Calculated properties

The (001) surface of Fe2PdNi6 (space group C2/m) (14.3 Å film) was studied in LDA, where its work function equals 4.5 eV.
Within HSE06, the (100) facet of monoclinic Nb<sub>2</sub>Ti<sub>3</sub>C<sub>5</sub> (space group C2/m) (t<sub>film</sub> = 8.9 Å) is found to have a work function of 3.9 eV.
Within GGA-PBEsol, the (100) facet of tetragonal NbPd<sub>7</sub> (space group I4/mmm) (t<sub>film</sub> = 7.8 Å) is found to have a work function of 4.9 eV.
The (001) surface of Rb2HgGeSe4 (space group I-42m) (17.3 Å film) was studied in vdW-DF3-opt2, where its work function equals 5.4 eV.
Within GGA-PBEsol, the (110) facet of tetragonal Ba<sub>2</sub>SrMg (space group P4/mmm) (t<sub>film</sub> = 15.3 Å) (remark: doubtful: the differences between the cells may be largely numerical noise or rounding) is found to have a work function of 2.6 eV.
The (10-10) surface of Sc3Pt2 (space group P-3m1) (15.7 Å film) was studied in r²SCAN, where its work function equals 3.8 eV.
Within HSE06, the (100) facet of tetragonal CoPtPdNi (space group I-4m2) (t<sub>film</sub> = 3.8 Å) (remark: doubtful) is found to have a work function of 4.8 eV.
The (110) facet of tetragonal BaCa (space group P4/nmm) (t<sub>film</sub> = 9.9 Å) was studied in r2SCAN+SOC, where its work function equals 2.5 eV.
Within BLYP, the (110) facet of tetragonal WFe<sub>2</sub>Al (space group P4/mmm) (t<sub>film</sub> = 8.1 Å) is found to have a work function of 4.1 eV.
Within LDA, the (10-10) facet of hexagonal ZrCu<sub>2</sub>Ga (space group P6<sub>3</sub>/mmc) (t<sub>film</sub> = 3.6 Å) is found to have a work function of 4.1 eV.
The (100) surface of Pd2AuIn2 (space group P4/mbm) (3.7 Å film) was studied in v2-sregTM, where its work function equals 4.5 eV.
Within WC, the (11-20) facet of hexagonal RuCoNi<sub>2</sub> (space group P-6m2) (t<sub>film</sub> = 6.4 Å) is found to have a work function of 4.3 eV.
Within mBEEF, the (100) facet of orthorhombic MgRuGa (space group Amm2) (t<sub>film</sub> = 14.7 Å) is found to have a work function of 4.3 eV.
Within HSE12s, the (001) facet of orthorhombic TiRh<sub>2</sub> (space group Pnma) (t<sub>film</sub> = 15.6 Å) is found to have a work function of 4.4 eV.
A (100) thin film of Pd<sub>7</sub>In (roughly 8 Å in thickness, outermost In sites occupied by Cd) was studied in r2SCAN-L, where its work function equals 4.9 eV.
Within r²SCAN, the (10-10) facet of hexagonal Nb<sub>2</sub>ZnAl<sub>3</sub> (space group P6<sub>3</sub>/mmc) (t<sub>film</sub> = 4.4 Å) is found to have a work function of 4.4 eV.
Within HISS, a (001) thin film of trinickel phosphide (Ni<sub>3</sub>P) (roughly 10 angstroms thick) is found to have a work function of 4.4 eV.
The (101) facet of tetragonal Nb<sub>5</sub>Cu (space group P4/mmm) (t<sub>film</sub> = 12.4 Å) was studied in r²SCAN, where its work function equals 3.5 eV.
Within HSE06, the (100) facet of orthorhombic ZrNiGe (space group Pnma) (t<sub>film</sub> = 6.5 Å) is found to have a work function of 4.3 eV.
Within r²SCAN, a (101) film of Pt4AgCu5 (about 8 Å thick ({501} on the underlying tetragonal axes), with Ru for the outermost Cu) (remark: doubtful) is found to have a work function of 4.9 eV.
A (11-20) thin film of vanadium aluminum carbide (V<sub>2</sub>AlC) (~7 Å thick, indexed on the ordered crystal's axes, outermost Al replaced by Sn) was studied in GGA-PBEsol, where its work function equals 3.9 eV.
Within r2SCAN+SOC, the (10-11) facet of rhombohedral Mg<sub>4</sub>YCu<sub>2</sub> (space group R-3m) (t<sub>film</sub> = 12.2 Å) is found to have a work function of 3.7 eV.
A (010) film of V3WRu2 (about 13 Å thick ({110} on the underlying cubic axes), with Mn for the outermost Ru) was studied in HSE06, where its work function equals 4.9 eV.
The (10-10) facet of hexagonal Mg<sub>3</sub>ZnAl<sub>3</sub>Ge<sub>2</sub> (space group P-62m) (t<sub>film</sub> = 11.7 Å) was studied in GGA-PBEsol, where its work function equals 3.8 eV.